{"compound": "a-SiCN:H (21 at.% H, Si46N32C26H28)", "system": "reaction Si-H + HCl → Si-Cl + H2 of one molecule with one Si-H bond, at the bond with the lowest TS energy found", "method": "PBE0-D3(BJ) on r2SCAN+rVV10 geometries", "remark": "barely checked against measurements; the glass is a bond-switching model; this glass's gap and easiest reactions may be those of defects; probably about 0.2 eV too low, to judge by coupled cluster on molecules", "activation barrier (from the molecule's lowest state beside the bond) [eV]": 1.10}
{"compound": "α-cristobalite SiO2(101) with a single-silanol density of 4.9 nm⁻²", "system": "reaction O-W(NtBu)2(NMe2)* + H2O → O-W(NtBu)(NHtBu)(NMe2)(OH)* (addition across a double bond; following O-H* + W(NtBu)2(NMe2)2 → O-W(NtBu)2(NMe2)* + HNMe2; the grafted W is bonded to one O of the surface), 1.63 nm² surface cell", "method": "RPBE//r2SCAN+rVV10", "remark": "not checked against measurements", "activation barrier (from the adsorbed state) [eV]": 0.81, "transition-state energy (relative to the separated reactants) [eV]": 0.50, "reverse barrier [eV]": 0.68}
{"compound": "Si(100)-(2×1):H with one H per dimer atom", "system": "etch step (*Si)2(*SiH)SiH + Br(g) → (*Si)2(*SiH)Si• + HBr(g) (Br• taking H), 1.18 nm² supercell", "method": "rev-vdW-DF2//r2SCAN+rVV10", "remark": "r2SCAN+rVV10 missed its lab check on barriers; a barrierless path may exist; a lower path may exist; semilocal DFT tends to lower or remove radicals' barriers; the saddle may be that of another motion", "activation barrier (from the start of the path) [eV]": 0.00}
{"compound": "hydroxylated m-HfO2(-111) slab carrying 2.3 terminal OH and 2.3 bridging OH groups per square nanometre", "system": "reaction O-GaMe2* + H2O → O-GaMe(OH)* + CH4 (co-reactant's ligand exchange; following O-H* + GaMe3 → O-GaMe2* + CH4; the grafted Ga is bonded to one O and one OH of the surface), 1.31 nm² surface cell", "method": "HSE06-D3(BJ)//r2SCAN+rVV10", "remark": "r2SCAN+rVV10 missed its lab check on barriers; a higher saddle may lie on the way; the barrier may be largely the molecule's release from another site", "activation barrier (from the adsorbed state) [eV]": 1.30, "transition-state energy (relative to the separated reactants) [eV]": -0.03, "reverse barrier (from the adsorbed products) [eV]": 1.86}
{"compound": "pristine Ti(0001) surface", "system": "etch step CH3Cl(g) → CH3 (on 3 Ti) + Cl (on 3 Ti) (CH3Cl breaking its C-Cl bond), surface unit cell of 1.19 nm²", "method": "RPBE//r2SCAN+rVV10", "remark": "not checked against measurements; its electronic state is in doubt; r2SCAN+rVV10's magnetism here may be an artefact; the saddle may be that of another motion", "activation barrier (from the adsorbed state) [eV]": 0.02, "transition-state energy (relative to the separated reactants) [eV]": -0.06, "reverse barrier [eV]": 3.23}
{"compound": "hydroxylated β-Ga2O3 substrate, (010) face, OH site density 5.8 nm^-2 (terminal) and 5.8 nm^-2 (bridging)", "system": "reaction O-ZnCl* + H2O → O-Zn(OH)* + HCl (co-reactant's ligand exchange; following O-H* + ZnCl2 → O-ZnCl* + HCl; the grafted Zn is bonded to one O and two OH of the surface), surface cell area 1.37 nm²", "method": "rev-vdW-DF2//r2SCAN+rVV10", "remark": "r2SCAN+rVV10 missed its lab check on barriers; the barrier may be largely the molecule's release from another site; the reference surface relaxed to a lower form", "activation barrier (from the adsorbed state) [eV]": 1.38, "transition-state energy (relative to the separated reactants) [eV]": 0.67, "reverse barrier (from the adsorbed products) [eV]": 0.00, "overall barrier (largest rise from any state to a later one, desorption included) [eV]": 1.63}
{"compound": "SiC (4H polytype, (11-20) face, H-covered)", "system": "reaction NH3(g) + H* → NH2* + H2(g) (exchange with a surface group; the two bonds swap partners) at a surface Si atom, 1.07 nm² surface cell", "method": "HSE06-D3(BJ)//r2SCAN+rVV10 with a ωB97M-V cluster correction", "remark": "not checked against measurements", "activation barrier (from the adsorbed state) [eV]": 2.39, "transition-state energy (relative to the separated reactants) [eV]": 2.22, "reverse barrier (from the adsorbed products) [eV]": 2.67, "overall barrier (largest rise from any state to a later one, desorption included) [eV]": 2.39}
{"compound": "bare (10-10)-oriented GaN substrate", "system": "etch step (*N)2(*NH)GaF → the surface without it + GaF(g) (GaF leaving; once the site has reacted with 1 HF), 0.99 nm² supercell", "method": "RPBE//r2SCAN+rVV10", "remark": "not checked against measurements; a spin crossing wasn't calculated; it's only for a move to another site; the saddle may be that of another motion", "activation barrier [eV]": 2.99, "reverse barrier (from the adsorbed products) [eV]": 0.15, "overall barrier (largest rise from any state to a later one, desorption included) [eV]": 4.87}
{"compound": "CuCl(110) surface", "system": "ligand transfer Cl* + HBr → Br* + HCl, which hands Br to a top Cu atom (originally bonded to 3 Cl), surface unit cell of 1.60 nm²", "method": "HSE06-D3(BJ)//r2SCAN+rVV10", "remark": "r2SCAN+rVV10 missed its lab check on barriers; a lower path may exist; the whole slab distorted, so it may not be the real surface", "activation barrier (from the adsorbed state) [eV]": 0.46, "transition-state energy (relative to the separated reactants) [eV]": 0.03, "reverse barrier (from the adsorbed products) [eV]": 0.69, "overall barrier (largest rise from any state to a later one, desorption included) [eV]": 0.46}
{"compound": "β-Si3N4(0001) surface with 6.0 NH2/nm² and 6.0 NH/nm²", "system": "reaction N-SiMe(NMe2)2* + NH3 → N-SiMe(NH2)(NMe2)* + HNMe2 (co-reactant's ligand exchange; following N-H* + SiMe(NMe2)3 → N-SiMe(NMe2)2* + HNMe2; the grafted Si is bonded to one NH of the surface), 1.50 nm² surface cell", "method": "HSE06-D3(BJ)//r2SCAN+rVV10", "remark": "r2SCAN+rVV10 missed its lab check on barriers", "activation barrier (from the adsorbed state) [eV]": 1.72, "transition-state energy (relative to the separated reactants) [eV]": 1.33, "reverse barrier (from the adsorbed products) [eV]": 1.67}
{"compound": "Ge(111), with one H on each top Ge atom", "system": "etch step (*Ge)3Ge(NH2) + HCl(g) → (*Ge)2GeCl(NH2) + *GeH (HCl breaking the Ge-Ge back bond), 1.25 nm² cell", "method": "ωB97M-V//r2SCAN+rVV10", "remark": "r2SCAN+rVV10 missed its lab check on barriers; a higher saddle may lie on the way", "activation barrier (from the adsorbed state) [eV]": 2.16, "transition-state energy (relative to the separated reactants) [eV]": 1.53, "reverse barrier [eV]": 1.29}
{"compound": "hydroxylated alpha-Al2O3(0001) with 5.1 singly coordinated (terminal) OH and 5.1 bridging OH per nm²", "system": "reaction O-H* + SiH3(NiPr2) → O-SiH3* + HNiPr2 (first ligand exchange), surface cell area 1.37 nm²", "method": "RPBE//r2SCAN+rVV10", "remark": "r2SCAN+rVV10 missed its lab check on barriers", "activation barrier (from the adsorbed state) [eV]": 0.77, "transition-state energy (relative to the separated reactants) [eV]": 1.13, "reverse barrier (from the adsorbed products) [eV]": 1.27, "overall barrier (largest rise from any state to a later one, desorption included) [eV]": 1.13}
{"compound": "bare TiN(100)", "system": "reaction SiMe3(NHSiMe3) → SiMe3* + NHSiMe3* (dissociative adsorption), 1.16 nm² cell", "method": "rev-vdW-DF2//r2SCAN+rVV10", "remark": "r2SCAN+rVV10 missed its lab check on barriers; crowded by its periodic images; its electronic state is in doubt", "activation barrier (from the adsorbed state) [eV]": 0.49, "transition-state energy (relative to the separated reactants) [eV]": -0.28, "reverse barrier [eV]": 0.00, "overall barrier (largest rise from any state to a later one) [eV]": 0.49}
{"compound": "GaAs (001) (clean, c(4x4) beta reconstruction)", "system": "reaction CCl4(g) → CCl3* + Cl* (dissociative adsorption) at the two atoms of one dimer (bare As and bare As), central dimer of the block, 1.28 nm² surface cell", "method": "RPBE//r2SCAN+rVV10", "remark": "r2SCAN+rVV10 missed its lab check on barriers; its electronic state is in doubt; the path was followed in a higher electronic state; the saddle may be that of another motion", "activation barrier (largest rise from a minimum to a saddle) [eV]": 1.25, "transition-state energy (relative to the separated reactants) [eV]": 1.48, "reverse barrier (largest rise from a minimum to a saddle) [eV]": 0.59, "overall barrier (largest rise from any state to a later one) [eV]": 1.48}
{"compound": "hydroxylated rutile SnO2(110) (4.7 terminal OH nm⁻², 4.7 bridging OH nm⁻²)", "system": "reaction O-H* + O-SnI3* → (O)2SnI2* + HI (later ligand exchange; following O-H* + SnI4 → O-SnI3* + HI; the grafted Sn is bonded to one O and one OH of the surface), surface cell area 1.29 nm²", "method": "RPBE//r2SCAN+rVV10", "remark": "r2SCAN+rVV10 missed its lab check on barriers; a lower path may exist; sensitive to the slab's thickness; the saddle may be that of another motion", "activation barrier [eV]": 1.15, "reverse barrier (largest rise from a minimum to a saddle) [eV]": 0.08, "overall barrier (largest rise from any state to a later one, desorption included) [eV]": 1.15}
{"compound": "hydroxylated monoclinic ZrO2(-111), with 4.5 bridging OH per nm²", "system": "reaction O-H* + Zr(OtBu)4 → O-Zr(OtBu)3* + tBuOH (first ligand exchange), 1.33 nm² cell", "method": "rev-vdW-DF2//r2SCAN+rVV10", "remark": "r2SCAN+rVV10 missed its lab check on barriers", "activation barrier (from the adsorbed state) [eV]": 0.76, "transition-state energy (relative to the separated reactants) [eV]": -1.42, "reverse barrier (from the adsorbed products) [eV]": -0.01}
{"compound": "AlN(10-10) with full OH coverage of the surface Al sites and full H coverage of the surface N sites (one per site)", "system": "reaction O-H* + InMe3 → O-InMe2* + CH4 (first ligand exchange), surface cell area 0.93 nm²", "method": "rev-vdW-DF2//r2SCAN+rVV10", "remark": "r2SCAN+rVV10 missed its lab check on barriers", "activation barrier (from the adsorbed state) [eV]": 0.59, "transition-state energy (relative to the separated reactants) [eV]": -0.19, "reverse barrier (from the adsorbed products) [eV]": 1.59, "overall barrier (largest rise from any state to a later one, desorption included) [eV]": 0.59}
{"compound": "diamond(111) fully capped with H (one H per top C, 1.0 ML)", "system": "etch step (*C)3CH + HF(g) → (*C)2CHF + *CH (HF breaking the C-C back bond), 0.88 nm² supercell", "method": "rev-vdW-DF2//r2SCAN+rVV10", "remark": "r2SCAN+rVV10 missed its lab check on barriers", "activation barrier (from the adsorbed state) [eV]": 5.37, "transition-state energy (relative to the separated reactants) [eV]": 5.27, "reverse barrier [eV]": 0.26}
{"compound": "fluorinated silicate glass (SiOF) containing 7 at.% F (Si36F8O68 cell)", "system": "reaction Si-O + HBr → Si-Br + H-O of one molecule with one Si-O bond, at the bond with the lowest TS energy found", "method": "r2SCAN+rVV10", "remark": "barely checked against measurements; the glass is a bond-switching model; probably about 0.2 eV too low, to judge by coupled cluster on molecules", "activation barrier (from the molecule's lowest state beside the bond) [eV]": 1.33}
{"compound": "clean ZnO(10-10) surface (wurtzite, B4)", "system": "reaction AlMe3 → AlMe2* + Me* (dissociative adsorption), surface cell area 1.34 nm²", "method": "RPBE//r2SCAN+rVV10", "remark": "r2SCAN+rVV10 missed its lab check on barriers", "activation barrier (from the adsorbed state) [eV]": 1.35, "transition-state energy (relative to the separated reactants) [eV]": 0.18, "reverse barrier [eV]": -0.05, "overall barrier (largest rise from any state to a later one) [eV]": 1.39}